Hf2Si (I4/mcm); r²SCAN; ΔH_f -0.79 eV/atom; vs expt.: formation enthalpy -190 kJ/mol (298 K)
Cs₃AgAuI₅ (Pnma, no. 62); at 0 K, the Pockels tensor; largest component of the clamped Pockels tensor 0.00 pm/V; max. n³r^S/ε (ε parallel to the field) 0.00 pm/V; n³r^S in the optimum orientation 0.0 pm/V
K₂TeI₂Br₄ (I4/m, no. 87); r²SCAN+rVV10; magnetic moment 0.00 μB/atom
Cs₂MgBeCl₆ (Fm3̄m, no. 225); HSE06; calculated minimum direct band gap 4.50 eV; mass per unit volume 3.51 g/cm³